DFT results

a single Ti adatom on Cu(100) under 1.5% of biaxial compression by r²SCAN+rVV10 → distance to the closest Cu atom at the energetically most favorable site 2.52 angstrom, had at the global-minimum site (zero at the clean surface's outermost atom) 1.81 angstrom, net atomic charge from Bader analysis at the most stable site 0.95 e, adatom local spin magnetic moment, magnitude, by Hirshfeld analysis at the energetically most favourable site 1.87 μB